crystal, space group, method, result
MnRu₄Ga₃, I4/mmm, DFT-r2SCAN, volume 13.4 Å³/atom
K3NbF8, P63mc, DFT-HSE06, computed band gap 4.90 eV
HgInAlTe₄, I4̄, r²SCAN+rVV10, nearest neighbours (Al–Te) 2.63 Å; nearest neighbours (In–Te) 2.81 Å; nearest neighbours (Hg–Te) 2.84 Å
Ba₂GaAsN, P2₁/m, r²SCAN+rVV10, nearest neighbours (Ga–N) 1.88 Å; nearest neighbours (Ga–As) 2.49 Å; nearest neighbours (Ba–N) 2.64 Å
CsRbK2H4, I4/mmm, r²SCAN + spin-orbit coupling, valence spin splitting 0.00 meV; valence spin splitting coefficient α 0.00 eV Å; conduction spin splitting 0.00 meV; conduction spin splitting coefficient α 0.00 eV Å
CoPtGe₂, P2₁/m, DFT-r2SCAN, absorption of a small sphere in water (400 to 700 nm) 11 μm²/μm³; absorption of a small sphere in water (700 to 1350 nm) 3.3 μm²/μm³
LaCoHf2N4, Cmcm, DFT-r2SCAN, shear modulus 116 GPa; Young's modulus 294 GPa; Poisson ratio 0.26; density 10.1 g/cm³; hydrostatic bulk modulus 208 GPa; universal anisotropy index 0.11
Y₂GeTe, R3m, r²SCAN+rVV10, nearest neighbours (Y–Ge) 2.87 Å; nearest neighbours (Y–Te) 3.17 Å
C₁₃H₁₀CdFNO₅, P1̄, r²SCAN+rVV10, electron density of states mass 9.0 m_e; effective density of conduction states at 300 K 6.8e+20 per cm³; distance to the next conduction band 0.06 eV; hole mass 43 m_e; hole density of states mass 14 m_e; effective density of valence states at 300 K 1.3e+21 per cm³
Ta₃Al₂Si₄, C2, DFT-r2SCAN, mean interband ε2 from 800 to 2500 nm 24
MgTaFe₄, F4̄3m, DFT-r2SCAN, "electrons per atom (filled shells, Ta 5d) 4.3; band centre from the Fermi level (filled shells, Ta 5d) -2.42 eV; electrons per atom (filled shells, Fe 3d) 6.8; band centre from the Fermi level (filled shells, Fe 3d) -2.34 eV"
MnScInS3, Cmcm, r²SCAN shifted to the HSE06 gap, computed onset above band gap 0.59 eV; onset of direct absorption at 10 per μm 2.62 eV; direct absorption at 589 nm 0.076 per μm; efficiency of an ideal solar cell 0.5 μm thick by direct absorption 12.7 %